Calculated properties

Sc4RuCo (I422), at 4 GPa; AM05; density of states within about 0.2 eV of the Fermi level: 1.038 states/eV per atom
Cu7 Pd3 (C2/m); r2SCAN; shortest distance from Cu to its first shell of neighbours: 2.547 Å; longest distance from Cu to its first shell of neighbours: 2.667 Å